Calculated properties

LDA run on Pb8Se5Sn2Te5 in P1, Cl at the Te position (site 2 of 5), 1 in every 10 substituted (remark: doubtful: it includes the strain energy of another functional's geometry) finished: substitution energy E_sub = -0.72 eV
PBEsol run on As2W in C2/m, Re at the W position, 1 in every 12 substituted finished: substitution energy E_sub = 0.38 eV
r2SCAN run on Pb5SSe5Sn in P1, Bi at the Pb position (site 4 of 5), 1 in every 15 substituted (remark: doubtful) finished: substitution energy E_sub = 1.06 eV
r2SCAN run on AuSbTl in Pna21, Ag at the Tl position (site 2 of 2), 1 in every 8 substituted finished: substitution energy E_sub = 0.69 eV